DFT results

rVV10 gives GaSbSe4 (space group P-42c) (keeping the GaPSe4 lattice) a lowest optical phonon at the zone centre (negative if imaginary) of 25.99 cm⁻¹.
PET-OMAD-S+D3(BJ) (machine-learned potential) gives HfSH2 (space group R-3m) a lowest optical phonon at the zone centre (negative if imaginary) of 55.87 cm⁻¹.
PET-OMat-S (machine-learned potential) gives BaEu4Y (space group P4/mmm) a lowest optical phonon at the zone centre (negative if imaginary) of 30.36 cm⁻¹.
DFT-PBEsol gives RhCuTe4 (space group P2/m) (at 4 GPa) a volume of 22 Å³/atom.
DFT-HSE06 predicts that lithium rubidium sulfate (space group F-43m) (keeping the CsLiSO4 lattice) has a calculated band gap of 6.6 eV.
SevenNet-l3i5 (machine-learned potential) predicts that ScZnGaAl (space group Pmmm) has a shear modulus (Hill average) of 33.58 GPa, a Young's modulus (Hill average) of 87.85 GPa, a Poisson's ratio (Hill average) of 0.308, a longitudinal speed of sound in a polycrystal of 4.888 km/s, a transverse speed of sound in a polycrystal of 2.574 km/s and an elastic Debye temperature of 333.5 K.
DFT-r2SCAN gives ordered In0.75Al0.25N (space group R3m) (remark: without LO-TO splitting) a top optical phonon of 759 cm-1.
DFT-HSE06 predicts that W2AlGaS8 (space group Cm) (+6.75% shear strain between [010] and [100]) has a calculated smallest direct gap of 1.005 eV.
DFT-HSE06 predicts that Sn2SeS (space group Cm) (remark: doubtful: it includes the strain energy of another functional's geometry) has an energy of mixing from SnS and SnSe in the I4/m structure of 5.624 meV/atom.
TPSS predicts that RuB2-type osmium diboride ((001) plane strained biaxially by +2%) has a density of states within about 0.2 eV of the Fermi level of 0.210 states/eV per atom, an energy relative to the unstrained cell of 14.57 meV/atom and a mean in-plane stress, positive in tension of 12.41 GPa.
DFT-PBEsol predicts that SrLi2GeS2Se2 (space group C2) has an energy of formation of -1.2 eV/atom.
SevenNet-l3i5 (machine-learned potential) predicts that Cd4BeS5 (space group I-4m2) has a bulk modulus of 59 GPa.
MGGAC predicts that PbCdSe2 (space group Pmc21) has a hole mass (harmonic mean over directions) of 0.664 m_e.
DFT-PBEsol predicts that Zr4Au3In (space group P4/mmm) has a volume of 19 Å³/atom.
r2SCAN+D4 predicts that CaCu2SiS4 (space group I-42m) has a volume of 19 Å³/atom.
DFT-r2SCAN gives Ag2ScGe (space group P4/mmm) a resistivity times mean free path, ρλ (along c) of 8.419 10⁻¹⁶ Ω m².
DFT-PBEsol gives Mo2H (space group C2/m) a density of states within about 0.2 eV of the Fermi level of 0.721 states/eV per atom, a mean Fermi velocity of 4.967 10⁵ m/s, a Drude plasma energy (mean over directions) of 7.148 eV and a resistivity times mean free path, ρλ (mean over directions) of 5.639 10⁻¹⁶ Ω m².
DFT-HSE06 predicts that RbCdClBr2 (space group P21/m) (+1.5% biaxial strain in the (001) plane) has a calculated band gap of 4.3 eV.
DFT-HSE06 gives MgTaAu2 (space group Pmmm) a transverse speed of sound in a polycrystal of 1.910 km/s and an elastic Debye temperature of 245.8 K.
DFT-PBEsol gives LaTaNi2Ge2 (space group P-3m1) an energy of formation of -0.6 eV/atom.
DFT-PBEsol predicts that Sc3InYN5 (space group Imm2) has a mean electron mass of 0.29 m_e.
TM gives SrAuSi (space group P63/mmc) an energy of formation of -0.6 eV/atom.
vdW-DF-C09 predicts that lead(IV) sulfide (space group P63mc) (remark: doubtful: it relaxed to a cell whose proportions differ from the given one's by over 8%) has a density of states within about 0.4 eV of the Fermi level of 0.495 states/eV per atom.
DFT-PBEsol gives Zr2PtRuSi2 (space group Pmn21) an elastic Debye temperature of 444.7 K.